First-principles data

We ran r²SCAN on Zn₂TiO₄(1 1 0) surface (space group No. 74) (terminated by a half layer of Zn, with ZnTiO₄ beneath) and found that its surface energy γ is 1.00 J m⁻².
When Sc₅SbS₄(0 1 1) surface (space group No. 71) (terminated by a half layer of Sc, with S, Sc, S and Sc beneath) is calculated with r²SCAN, the surface energy γ is 0.66 J m⁻².
We ran r²SCAN+rVV10 on ReO₂F₃(1 0 0) surface (space group No. 14) (F-terminated, with O beneath) and found that its surface energy γ is 0.15 J m⁻².
We ran r²SCAN on Pt₂Ge₃(4 1 0) surface (space group No. 62) (Ge-terminated, with Pt beneath) and found that its surface energy γ is 1.08 J m⁻².
We ran r²SCAN on Ca₄ZrN₄(2 -2 1) surface (space group No. 2) (Ca₄ZrN₄-terminated, with Ca₄ZrN₄ beneath) and found that its surface energy γ is 1.45 J m⁻².
When AgInS₂(0 1 0) surface (space group No. 33) (AgInS₂-terminated, with AgInS₂ beneath) is calculated with r²SCAN, the surface energy γ is 0.43 J m⁻².
We ran r²SCAN on Zn₃P₂S₈(1 1 1) surface (space group No. 118) (terminated by 4 S, with 3 Zn beneath) and found that its surface energy γ is 0.30 J m⁻².
When the (110) surface of HgTe (space group F-43m) (ending in HgTe over HgTe) is calculated with r²SCAN+rVV10, the surface energy γ is 0.26 J m⁻².
We ran r²SCAN+rVV10 on the (101) surface of Bi2Se3 (space group P21/m) (ending in Bi2Se3 over Bi2Se3) and found that its surface energy γ is 0.40 J m⁻².
When delta-GeS₂(1 0 1) surface (S-terminated, with Ge, S, S, GeS and S beneath) is calculated with r²SCAN+rVV10, the surface energy γ is 0.57 J m⁻².
When the (100) surface of Hf2GaSb3 (space group P-4m2) (ending in half a plane of HfGaSb over HfSb2) is calculated with r²SCAN, the surface energy γ is 1.25 J m⁻².
We ran r²SCAN on the (10-1) surface of Na2Pr4O2Cl9 (space group P21/m) (ending in 2 Cl over Cl) and found that its surface energy γ is 0.23 J m⁻².
We ran r²SCAN on LaAlH₆(10-10) surface (space group No. 166) (H-terminated, with 2 H and LaAl beneath) and found that its surface energy γ is 0.62 J m⁻².
When Ba₂FeTaO₆(1 0 0) surface (space group No. 225) (terminated by a half layer of Ba₂O₂, with FeTaO₄ beneath) is calculated with r²SCAN+U, the surface energy γ is 1.28 J m⁻².
We ran r²SCAN+U on 2H-BaNiO₃(20-21) surface (space group No. 194) (terminated by a half layer of Ni, with O beneath) and found that its surface energy γ is 1.44 J m⁻².
We ran r²SCAN on Ti(AsO₄)F(1 0 1) surface (space group No. 15) (terminated by 0.5 F (out of TiAsF), with O, O, TiAsF₀.₅ (out of TiAsF) and O beneath) and found that its surface energy γ is 0.92 J m⁻².
When Mn₄Co₅Ga(1 0 1) surface (space group No. 123) (MnCo-terminated, with MnCo and CoGa beneath) is calculated with r²SCAN, the surface energy γ is 2.17 J m⁻².
We ran r²SCAN on Nb₆InSb(1 1 0) surface (space group No. 200) (terminated by a half layer of InSb, with 2 Nb beneath) and found that its surface energy γ is 2.09 J m⁻².
When the (10-10) surface of Zr2TiC3 (space group P-3m1) (ending in C (out of ZrC) over Zr (out of ZrC) and TiC) is calculated with r²SCAN, the surface energy γ is 3.27 J m⁻².
When AgCu₂SbS₄(1 0 1) surface (space group No. 121) (terminated by a half layer of Ag, with S beneath) is calculated with r²SCAN, the surface energy γ is 0.35 J m⁻².
When Ba₃CoRu₂O₉(0 1 0) surface (space group No. 63) (terminated by a half layer of Ba₂Co₂, with O beneath) is calculated with r²SCAN+U, the surface energy γ is 0.92 J m⁻².
When Sr₂Pd₂Al(1 0 0) surface (space group No. 43) (terminated by a half layer of Al, with Sr beneath) is calculated with r²SCAN, the surface energy γ is 0.85 J m⁻².
When the (20-1) surface of Sr2GeF8 (space group C2/m) (ending in F over F and Sr) is calculated with r²SCAN, the surface energy γ is 0.44 J m⁻².
We ran r²SCAN on the (10-1) surface of MgSc5N6 (space group C2/m) (ending in MgSc5N6 over MgSc5N6) and found that its surface energy γ is 1.31 J m⁻².